First-principles data

We ran r²SCAN+rVV10 on NaLi2AlF6 (R-3, No. 148) and found that its computed lowest direct bandgap is 8.82 eV.